Calculated properties

When an O atom (bonded to 4 In; 3.84 Å from the defect) at an O vacancy (charge 0; the missing O was bonded to 2 In and 2 Zn; nearest metals In at 1.7 Å, Zn at 2.2 Å, In at 2.4 Å, Zn at 2.6 Å and Zn at 3.3 Å) in amorphous In-Zn-O with In:Zn = 2:1 is calculated with r²SCAN (remark: not checked against measurements; a learned potential made the glass; with the core hole its sign may differ), the O 1s binding energy shift in the initial-state approximation, relative to the O mean in the pristine film is 0.37 eV and the change in the atom's initial-state O 1s binding energy on introducing the defect is 0.01 eV.
When a B atom (bonded to 4 H and B) of intact adsorbed B2H6 on clean (110)-oriented RuAl surface (areal coverage of 1.00 per square nanometer) is calculated with r²SCAN on r²SCAN+rVV10 geometries (remark: at best metastable, as a reacted form is lower), the B Bader charge (ground state) is 1.79 e.
We ran HSE06 (relaxed in HSE06) on vacant O site in amorphous In–Ga–Zn oxide (In:Ga:Zn = 1:3:2) (168-atom supercell, sample 1) (remark: a learned potential made the glass; not checked against measurements; the RPA puts such levels lower in energy; corrected for the glass's own relaxation) and found that its energy separation EC − ET for the +2/0 transition between the lowest-energy sites of the two charge states is -0.11 eV.
We ran r²SCAN+rVV10 on a free-standing (100) film of 6 cation layers cut from polar orthorhombic (Pca21) HfO2 (polar axis c, with 1 H2O taken up on each face per 25 Å² cell) (remark: not checked against measurements; sensitive to the arrangement of H) and found that its unsigned vacuum potential jump ΔV_vac between opposite faces is 0.00 eV and its Δ(E_vac − E_VBM) relative to the bare film (bulk VBM, mean of the two faces) is -0.81 eV.
We ran r²SCAN-D4//ωB97X-D3(BJ) (ωB97X-V for some structures) on the gas-phase oxidative addition Ru(cymene) + H2O → RuH(cymene)(OH) (cymene: p-cymene) (remark: the same calculation in ωB97M-V missed its lab check on transition metals' reaction enthalpies) and found that its ΔH_rxn at 298 K is -197.4 kJ mol⁻¹.
When a freestanding 1.76-nm-thick (001)-oriented thin film of tantalum monoarsenide (TaAs) in I4_1md, No. 109 (asymmetric slab of 12 atomic layers, Ta-terminated top surface, 300 K, transport along the higher-conductivity in-plane <100> direction) is calculated with RPBE on rescaled r²SCAN geometries (remark: not checked against measurements), the G_ball/W (ΔEF = -0.2 eV) is 8.93 G₀/nm, the G_ball/W (ΔEF = -0.1 eV) is 8.15 G₀/nm, the G_ball/W (ΔEF = +0.1 eV) is 5.26 G₀/nm and the G_ball/W (ΔEF = +0.2 eV) is 4.85 G₀/nm.
We ran r²SCAN+rVV10 on the reaction F* + SiMe3(NMe2) → NMe2* + SiMe3F (SiMe3(NMe2) = (dimethylamino)trimethylsilane) on amorphous SiO2 with 4.1 F per nm² (1.45 nm² cell) (remark: one patch of a glass that a learned potential made; the slab has a lower form) and found that its Si–F separation at the saddle point for the bond that forms is 1.82 Å, its N–Si separation at the saddle point for the bond that forms is 1.82 Å, its F–Si separation at the saddle point for the bond that breaks is 1.87 Å, its Si–N separation at the saddle point for the bond that breaks is 2.16 Å and its lower bound on the imaginary frequency along the reaction coordinate at the transition state is 75 cm⁻¹.
When the reaction Ni(CH3N(CH3)CH2C(CH3)O)(dmap)* → Ni(dmap)* + CH3N(CH3)CH2C(CH3)O* on Si-terminated NiSi2(111) (dmap: 1-dimethylamino-2-propoxide) is calculated with optB88-vdW//rev-vdW-DF2 (remark: the same calculation in rev-vdW-DF2 missed its lab check), the intrinsic activation energy of the surface step, from the adsorbed reactant is 0.39 eV.
When one extra Sb atom in organosilicate glass (SiCOH) with a 1:1 methyl:Si ratio (averaged over the lowest-energy site in each cell) is calculated with HSE06 on r²SCAN geometries (remark: not checked against measurements; the glass is a bond-switching model), the charge-state transition level (+2/+1) referenced to the VBM is 0.79 eV, the charge-state transition level (+1/0) referenced to the VBM is 2.77 eV and the charge-state transition level (0/−1) referenced to the VBM is 5.08 eV.
When the formation of Ir* and Cl* from IrCl* on the Ir(111) surface with Si preadsorbed at an areal density of 16.5 nm⁻² (periodic surface cell of 1.03 square nanometres) is calculated with r²SCAN+rVV10//rev-vdW-DF2 (remark: the same calculation in rev-vdW-DF2 missed its lab check on clean surfaces' barriers; the surface itself rearranges; the layer has a lower arrangement that the search missed; the saddle has no imaginary mode on a rigid slab; counts from the reactant's rearranged layer; the top may be too high, as its layer is in a higher form than the reactant's; the layer is metastable), the Ea of the reverse step, with the products adsorbed apart as the reference is 1.10 eV.
We ran r²SCAN on a tungsten dopant on a lanthanum site in A-type lanthanum sesquioxide and found that its W–O nearest-neighbour bond length for charge -1 is 1.98 Å, its distance of the W atom from the lattice site, charge -1 is 1.05 Å, its W–O nearest-neighbour bond length for charge -3 is 1.94 Å and its distance of the W atom from the lattice site, charge -3 is 0.61 Å.
We ran transition-state theory on rev-vdW-DF2//r²SCAN+rVV10 on the reaction [C5H14NSi]* + HfCp(OMe)3 → OMe* + [C5H14NSi]Hf(C5H5)(OMe)2* (HfCp(OMe)3 = (cyclopentadienyl)trimethoxohafnium) at a full inhibitor layer of (dimethylamino)trimethylsilane (bound by SiMe3(NMe2) → SiC5H14N* + ½ H2; 2.0 per nm²) on bare W(110) (1.48 nm² cell, gas at 10 Pa) (remark: not checked against measurements; the product can fall back, so it assumes a further step that takes 1 s; with estimated vibrations) and found that its lg(r_net / s⁻¹) per site, competing pathways excluded, T = 150 °C is -29.5, its lg(r_net / s⁻¹) per site, competing pathways excluded, T = 250 °C is -27.4 and its lg(r_net / s⁻¹) per site, competing pathways excluded, T = 350 °C is -26.1.